We ran DFT (r2SCAN) on the orthorhombic PuWC<sub>2</sub>(001) surface (No. 62) (top layer C, then W) and found that its directionally averaged tensile surface stress is -1.9 N/m.

We ran DFT (r2SCAN) on the beryllium–iron complex (Be<sub>i</sub>–Fe<sub>Ga</sub>) in wurtzite gallium nitride and found that its association energy (isolated defects minus complex) for (Fe<sub>Ga</sub>–Be<sub>i</sub>)<sup>2+</sup> formed from Fe<sub>Ga</sub><sup>0</sup> + Be<sub>i</sub><sup>2+</sup> is 0.20 eV and its association energy (isolated defects minus complex) for (Fe<sub>Ga</sub>–Be<sub>i</sub>)<sup>+</sup> formed from Fe<sub>Ga</sub><sup>-</sup> + Be<sub>i</sub><sup>2+</sup> is 1.83 eV.

When the selenium self-interstitial (Se<sub>i</sub>) in tetragonal In<sub>2</sub>TeSe<sub>4</sub> (No. 87) is calculated with hybrid DFT (HSE06) (remark: further charges may be stable), the (2+/0) defect level above the top of the valence band is 0.57 eV, the (2+/0) defect level below the bottom of the conduction band is 1.48 eV, the (0/2−) defect level above the top of the valence band is 1.83 eV and the (0/2−) defect level below the bottom of the conduction band is 0.22 eV.

We ran hybrid DFT (HSE06) on the hexagonal tungsten disilicide(10-10) surface (No. 180) (top layer W, then 2 Si, from the bulk band edges) and found that its electron affinity is 3.62 eV.

When the (010) surface of Gd2B4O9 (P-1) (ending in O over Gd) is calculated with DFT (r2SCAN), the γ<sub>surf</sub> is 0.93 J/m2.

We ran DFT (r2SCAN) on the (001) surface of EuSi6 (Cmcm) (ending in half a plane of Eu over Si) and found that its Eu magnetic moment (topmost sites, within atomic spheres) is 6.84 μB.

We ran r²SCAN with HSE06 band edges on Sb on Sn's site in CaSnO3 (R-3) (in the growth that favours it most) and found that its defect formation energy of the +1 charge state for E<sub>F</sub> at the valence band edge is -3.20 eV and its defect formation energy of the -1 charge state for E<sub>F</sub> at the valence band edge is 5.49 eV.

When vanadium incorporated on the germanium sublattice in tetragonal Ca<sub>2</sub>Ge<sub>7</sub>O<sub>16</sub> (No. 117) (4g site at (0.37, 0.87, 0)) is calculated with hybrid DFT (HSE06), the PL FWHM (300 K, electron capture, initial charge +1) is 0.73 eV.

When orthorhombic Bi<sub>2</sub>O<sub>2</sub>(TeO<sub>3</sub>) (No. 39) is calculated with r²SCAN+rVV10, the minimum Te–O interatomic distance is 1.87 Å and the minimum Bi–O interatomic distance is 2.06 Å.

When a neutral missing iodine atom (VI) in sodium iodide (rock-salt, charge state 0, unpaired electrons: 1) is calculated with RPA+ on r²SCAN's orbitals (remark: this method missed its lab check), the defect formation energy (DFE) w.r.t. one half of a free I2 molecule is 4.17 eV.

When Sb on Sn's site in Al2Sn(BO3)2F2 (I41/amd) is calculated with hybrid DFT (HSE06) (remark: further charges may be stable), the (2−/3−) defect level above the top of the valence band is 4.97 eV and the (2−/3−) defect level below the bottom of the conduction band is 0.36 eV.

We ran r²SCAN with HSE06 band edges on a missing oxygen atom (Va<sub>O</sub>) in α-zinc pyrovanadate (8f site at (0.22, 0.42, 0.11)) (remark: further charges may be stable) and found that its full width at half maximum of the emission band at room temperature for hole capture at charge +1 is 0.64 eV.

We ran r²SCAN+rVV10 with HSE06 band edges on fluorine incorporated on the tellurium sublattice (FTe) in tetragonal Ga<sub>2</sub>TeS<sub>2</sub> (No. 109) and found that its number of unpaired spins in charge state +1 is 0.00, its number of unpaired spins in charge state 0 is 1 and its number of unpaired spins in charge state -1 is 0.00.

We ran r²SCAN with HSE06 band edges on cobalt incorporated on the zirconium sublattice (CoZr) in rhombohedral CaY<sub>2</sub>ZrO<sub>6</sub> (No. 146) (remark: further charges may be stable) and found that its number of unpaired spins in charge state +2 is 3, its number of unpaired spins in charge state +1 is 2, its number of unpaired spins in charge state 0 is 1, its number of unpaired spins in charge state -2 is 3 and its number of unpaired spins in charge state -3 is 2.

We ran DFT (r2SCAN) on the (011) surface of KSb2(PO4)(SO4)2 (P-1) (ending in K over O) and found that its out-of-plane displacement of outer potassium atoms (positive away from the slab centre) is -0.63 Å.

We ran DFT (r2SCAN) on the tetragonal SrPt<sub>2</sub>Ge<sub>2</sub>(101) surface (No. 129) (top layer PtGe, then PtGe and PtGe) and found that its WF is 4.86 eV.